## C₁₈H₄Cl₄N₄S₄ (#2)
LDA results
remark: doubtful: it includes the strain energy of another functional's geometry
formation energy: 0.0 eV per atom

## WPt₂Ni₂ (#12)
AM05 results
remark: doubtful: it includes the strain energy of another functional's geometry
formation energy: -0.2 eV per atom

## V₃AlN₂ (#194)
r2SCAN results
formation energy: -1.0 eV per atom

## C2As4O4Se3 (C2/c)
r²SCAN+D3(BJ) results
formation energy: -0.2 eV per atom

## Ta4RhNi (I422)
MACE-MPA-0 (machine-learned potential) results
formation energy: -0.3 eV per atom

## AuIn3Sb2Te2 (P-4m2)
PBEsol results
formation energy: -0.1 eV per atom

## BeCu₂SiS₄ (#40)
PBEsol results
formation energy: -0.6 eV per atom

## FeIrMnGa (#216)
PBEsol results
formation energy: -0.1 eV per atom